## α-cristobalite SiO2(101) surface with 4.9 single silanol groups per nm², band of the Si-O stretch of OH bonded to Si (mixed with the motion of the slab's own bonds; the lower in wavenumber of 2 such; one mode per cell) at the reacting site before the step O-HfCl3* + MeNH2 → O-HfCl2(NHMe)* + HCl (earlier: HfCl4 binds at O-H and loses Cl as HCl), cell area 1.6 nm²
rev-vdW-DF2 results
d_avg of the bonds involved in the stretching mode: 1.647 Å